formula	space group	case	theory	remark	result
NiPdTe4	P2/m	+2.25% shear deformation between [010] and [100]	MS2	-	density of states within about 0.2 eV of the Fermi level 0.468 states/eV per atom
Ag3Pd	I4/mmm	+1.5% strain applied along the [001] axis	LDA	-	density of states within about 0.2 eV of the Fermi level 0.291 states/eV per atom; mean Fermi velocity 9.877 10⁵ m/s; energy relative to the unstrained cell 0.567 meV/atom; uniaxial stress, positive in tension 0.961 GPa
Ga2Sr	P6/mmm	-	revPBE	-	density of states within about 0.2 eV of the Fermi level 0.451 states/eV per atom; mean Fermi velocity 5.311 10⁵ m/s
NbMoHf2N4	P-6m2	-	r²SCAN	-	density of states within about 0.2 eV of the Fermi level 0.404 states/eV per atom
ZnPbSiS4	R3m	-1.5% biaxial strain parallel to (0001), zero out-of-plane strain	PBE+D3(BJ)	-	density of states within about 0.2 eV of the Fermi level 0.239 states/eV per atom; energy relative to the unstrained cell 4.122 meV/atom; mean in-plane stress, positive in tension -1.954 GPa
BiGaZr2	Amm2	+4.5% shear deformation between [001] and [010]	GGA-PBE	-	density of states within about 0.2 eV of the Fermi level 0.360 states/eV per atom; mean Fermi velocity 3.564 10⁵ m/s
ZnLiSb	P4/nmm	biaxially strained by +1.5% in the (100) plane	GGA-PBE	doubtful	density of states within about 0.2 eV of the Fermi level 0.077 states/eV per atom; mean in-plane stress, positive in tension 1.158 GPa
Sn5Ge3	P-43m	biaxially strained by -2.4% in the (001) plane	LAK	-	density of states within about 0.2 eV of the Fermi level 0.012 states/eV per atom
NaC12	-	2D sheet	rev-vdW-DF2	doubtful	density of states within about 0.2 eV of the Fermi level 0.093 states/eV per atom
Cu3CTe	Pmmm	-	GGA-PBE	-	density of states within about 0.2 eV of the Fermi level 0.694 states/eV per atom
AuLa	Cmcm	under 0.5 GPa	GGA-PBEsol	-	density of states within about 0.2 eV of the Fermi level 0.720 states/eV per atom; mean Fermi velocity 4.431 10⁵ m/s
TiSe2	-	2D sheet	PW91	-	density of states within about 0.2 eV of the Fermi level 0.273 states/eV per atom
Hf2Zr2C3N	R-3m	-3.6% biaxial strain in the (0001) plane	GGA-PBE	-	density of states within about 0.2 eV of the Fermi level 0.170 states/eV per atom; energy relative to the unstrained cell 58.16 meV/atom; mean in-plane stress, positive in tension -21.40 GPa
Bi2PbHg	P3m1	-	GGA-PBEsol	-	density of states within about 0.2 eV of the Fermi level 0.331 states/eV per atom
Nb3Sb	Pm-3n	-2.4% biaxial strain in the (001) plane	AM05	doubtful	density of states within about 0.2 eV of the Fermi level 0.448 states/eV per atom
W3Mo2N5	Cm	+0.5% biaxial strain in the (100) plane	GGA-PBEsol	-	density of states within about 0.2 eV of the Fermi level 0.506 states/eV per atom; energy relative to the unstrained cell 0.942 meV/atom; mean in-plane stress, positive in tension 2.964 GPa
Zr2S3Te	P3m1	-1.5% biaxial strain in the (0001) plane	LDA	-	density of states within about 0.2 eV of the Fermi level 0.490 states/eV per atom
Cu3Rh	R-3m	-	r²SCAN	-	density of states within about 0.2 eV of the Fermi level 0.678 states/eV per atom; mean Fermi velocity 4.330 10⁵ m/s
MoP	P-6m2	-	AM05	-	density of states within about 0.2 eV of the Fermi level 0.406 states/eV per atom; mean Fermi velocity 6.039 10⁵ m/s
hexagonal VBaSe3	P6_3/mmc	ferromagnetic order	RPBE	-	density of states within about 0.2 eV of the Fermi level 0.729 states/eV per atom; spin polarisation near the Fermi level 69.34 %; largest spin moment on one atom 1.170 μB
SnInO3Br	Pmmm	biaxially strained by +0.8% in the (001) plane	GGA-PBE	doubtful	density of states within about 0.2 eV of the Fermi level 0.141 states/eV per atom
Ni3Pt2	I4/mmm	-	GGA-PBEsol	-	density of states within about 0.2 eV of the Fermi level 1.664 states/eV per atom; spin polarisation near the Fermi level -61.03 %; largest spin moment on one atom 0.709 μB
ZrHf5Sc2N2	Amm2	-2.25% biaxial strain parallel to (100), zero out-of-plane strain	GGA-PBE	-	density of states within about 0.2 eV of the Fermi level 0.637 states/eV per atom; energy relative to the unstrained cell 18.95 meV/atom; mean in-plane stress, positive in tension -7.649 GPa
Ni2Ir2SiGe3	Pm	under 8 GPa	GGA-PBE	doubtful: the k-mesh, or the interpolation on it, may be too coarse	density of states within about 0.2 eV of the Fermi level 0.370 states/eV per atom
VRuSi	F-43m	-	GGA-PBE	-	density of states within about 0.2 eV of the Fermi level 1.506 states/eV per atom; mean Fermi velocity 2.271 10⁵ m/s
Mg3O2Te	P-3m1	-	GGA-PBE	-	density of states within about 0.2 eV of the Fermi level 0.202 states/eV per atom
Pt2Ni2GeSi3	Pm	cell parameters taken from Ir2Pt2GeSi3	GGA-PBE	-	density of states within about 0.2 eV of the Fermi level 0.312 states/eV per atom
W4Nb	Fmmm	-3% [010] uniaxial strain, lateral dimensions fixed	GGA-PBEsol	-	density of states within about 0.2 eV of the Fermi level 0.412 states/eV per atom; energy relative to the unstrained cell 23.23 meV/atom; uniaxial stress, positive in tension -15.54 GPa
WNbSe4	-	2D sheet, +1% in-plane biaxial strain	GGA-PBE	-	density of states within about 0.2 eV of the Fermi level 0.543 states/eV per atom; energy relative to the unstrained cell 2.266 meV/atom; mean in-plane stress, positive in tension 1.196 N/m
PtZrSe4	P2/m	-	rev-vdW-DF2	-	density of states within about 0.2 eV of the Fermi level 0.094 states/eV per atom
Sn2Ir	Fm-3m	-	GGA-PBE	-	density of states within about 0.2 eV of the Fermi level 0.427 states/eV per atom; mean Fermi velocity 7.691 10⁵ m/s
Au2Ni5	C2/m	-	GGA-PBEsol	-	density of states within about 0.2 eV of the Fermi level 1.773 states/eV per atom; spin polarisation near the Fermi level -78.47 %; largest spin moment on one atom 0.564 μB